Computed values

Compound; Space group; System; Method; Remark; Result
lithium palladium hydride LiPdH; P4/mmm; r2SCAN structure; r2SCAN with spin–orbit coupling; -; "ballistic conductance per area (across the (001) plane) 0.471 ×10¹⁵ S/m²; ballistic conductance per area (across the (100) plane) 0.537 ×10¹⁵ S/m²; ballistic conductance per area (across the (110) plane) 0.455 ×10¹⁵ S/m²; ballistic conductance per area (across the (101) plane) 0.532 ×10¹⁵ S/m²; ballistic conductance per area (across the (111) plane) 0.485 ×10¹⁵ S/m²"
(2×1) Si(100) with Cl on every dimer atom, one each; -; etch step (*Si)2(*SiCl)Si• + F2(g) → (*Si)2(*SiCl)SiF + F(g) (the dangling bond taking F from F2), 1.18 nm² cell; HSE06-D3(BJ)//r2SCAN+rVV10 with a CCSD(T) cluster correction; "not checked against measurements; its electronic state is in doubt; other bonds change too"; "reaction energy (from the separated reactants to the adsorbed products, before desorption) -7.56 eV; desorption energy of the gaseous product 3.34 eV"
Cr at the coincidence interface of Cu(111) with O-terminated α-Al2O3(0001); -; substituting on the most open Cu site, one solute atom per 0.72 nm², matched at 13:4 surface cells, rotated by 13.9°, Al2O3 strained by -4.2% and -4.2%; r²SCAN; "not checked against measurements; an idealized interface, with no sites tried inside the Al2O3; a lower, rearranged form isn't counted; the host has moments that may be an artifact"; segregation energy from a substitutional site in bulk Cu (negative if bound) -0.05 eV
LaF3 (0001) surface; -; reaction La* + F* + Hdmae(g) → La(dmae)* + HF(g) (dmae = 2-dimethylaminoethoxide) at a top La atom (originally bonded to 9 F), 1.33 nm² cell; RPBE//r2SCAN+rVV10; not checked against measurements; reaction energy of the ligand's uptake 0.79 eV
formation of MoO(NH2)(OH)Br2 from MoO2Br2 and NH3 via gas-phase addition; -; -; ωB97M-V//ωB97X-D3(BJ); not checked against measurements; "reaction enthalpy at 298 K 23.7 kJ/mol; Gibbs energy of reaction at 100 °C and 1 bar 76.9 kJ/mol; Gibbs energy of reaction at 200 °C and 1 bar 90.9 kJ/mol; Gibbs energy of reaction at 300 °C and 1 bar 104.6 kJ/mol; Gibbs energy of reaction at 400 °C and 1 bar 118.0 kJ/mol"
germanium-I; -; interstitial hydrogen atom, in its lowest form at each charge; DD-r2SCAN; -; "relaxation volume (charge +1, Fermi level at the valence band top) 12.5 Å³; relaxation volume (charge +1, Fermi level at the conduction band bottom) 20.3 Å³; slope of the formation energy with tensile biaxial strain in the (001) plane (charge +1, Fermi level at the valence band top) -75 meV/%; slope of the formation energy with tensile strain under uniaxial stress along [110] (charge +1, Fermi level at the valence band top, minimum over orientations) -51 meV/%; slope of the formation energy with tensile strain under uniaxial stress along [110] (charge +1, Fermi level at the valence band top, maximum over orientations) -22 meV/%"
the gas-phase dissociative ionization e⁻ + MoCpH → MoCp + H⁺ + 2 e⁻; -; -; CCSD(T)//ωB97X-D3(BJ); "not checked against measurements; some of this molecule's thresholds have a large triples correction; a ground state's spin is unsure"; thermochemical threshold energy at 0 K 16.80 eV
two-atom system of uncharged Se and Mo in free space; -; lowest electronic state found, relative to the separate atoms; scalar-relativistic ωB97M-V; not checked against measurements; "interaction energy (0.3 Å apart) 8980.5 eV; interaction energy (0.35 Å apart) 6002.5 eV; interaction energy (0.4 Å apart) 4173.5 eV; interaction energy (0.45 Å apart) 3029.3 eV; interaction energy (0.5 Å apart) 2198.8 eV; interaction energy (0.6 Å apart) 1164.8 eV"